Ge-Ge bond oxidation by aqueous peracetic acid (Ge cluster model Ge(GeH3)3-GeH3), 3 extra explicit waters, c(etchant) = 1 mol/L, oxidation in one step by PBE0-D3(BJ)/SMD//B3LYP-D4 (remark: this method missed its lab check) → G_rel of the reactant complex (RC) at 25 °C, with the infinitely separated reactants set to zero 23.8 kJ mol⁻¹, Gibbs energy of the transition state relative to the separated reactants (2 Ge-O bonds form, Ge-Ge breaks and O-O breaks, 25 °C) 130.0 kJ/mol, Gibbs energy ΔG of the post-reactive complex relative to the reactants at infinite separation (25 °C) -304.0 kJ mol⁻¹
Ru(O2CH)⁺ → Ru⁺ + O2CH (gas phase) by ωB97M-V//ωB97X-D3(BJ) (remark: not checked against measurements; an atom's spin-orbit lowering may be too small) → dissociation energy at 0 K 3.09 eV
the reaction TiI4* → TiI3* + I* on Si-terminated TiSi(210) (axes b < c < a) by rev-vdW-DF2 (remark: this method puts whole depositions too far uphill) → surface reaction energy ΔE, each adsorbate in its own cell -0.17 eV
HfZrO4 (Pc), Mg on Hf's site, net spin 0 μB at charge 0 and 1 μB at charge -1 by HISS (remark: the same atoms are lower as another defect; one charge is never the lowest (negative U); one vibration describes it poorly; from an extrapolated curve; such values missed their lab check) → SHR in charge state 0, from the geometry of charge state -1 45, SHR in charge state -1, from the geometry of charge state 0 130
the reaction SiH2Cl* → SiHCl* + H* on Co/Si-terminated CoSi2(110) by rev-vdW-DF2 (remark: this method missed its lab check) → transition-state energy relative to the adsorbed reactant 0.11 eV
reaction TiCp(NH)Cl2* → Ti(HCl)CpNCl* on N/Ti-terminated TiN(100) by rev-vdW-DF2 (remark: this method missed its lab check; only an estimate, as no saddle converged; the top lies below the separated reactants or products) → transition-state energy relative to the adsorbed reactant 2.39 eV
α-cristobalite SiO2(101) with 4.9 single silanols per nm², reaction O-Si(nPr)Cl2* + H → O-Si(nPr)Cl* + HCl (ligand's removal by a hydrogen atom; following O-H* + Si(nPr)Cl3 → O-Si(nPr)Cl2* + HCl; the grafted Si is bonded to one O of the surface), 1.63 nm² cell by transition-state theory on HSE06-D3(BJ)//r²SCAN+rVV10 (remark: not checked against measurements) → log10 of the rate in s⁻¹ per unoccupied site for gas-phase reactant at 1 Torr crossing the barrier at 100 °C -5.1, log10 of the rate in s⁻¹ per unoccupied site for gas-phase reactant at 1 Torr crossing the barrier at 200 °C -2.9, log10 of the rate in s⁻¹ per unoccupied site for gas-phase reactant at 1 Torr crossing the barrier at 300 °C -1.5, log10 of the rate in s⁻¹ per unoccupied site for gas-phase reactant at 1 Torr crossing the barrier at 400 °C -0.4
unsupported 3-cation-layer HfO2 (112) slab cleaved from the tetragonal P42/nmc phase, symmetry-restricted bare slab, Miller indices for a 3.6 × 3.6 × 5.2 Å cell by r²SCAN+rVV10 (remark: not checked against measurements; keeps its phase only while its symmetry is held) → mean Bader charge of the cations in cation layer 1, counted inward from the surface and averaged over the two faces 2.58 e, mean Bader charge of the cations in cation layer 2, counted inward from the surface and averaged over the two faces 2.60 e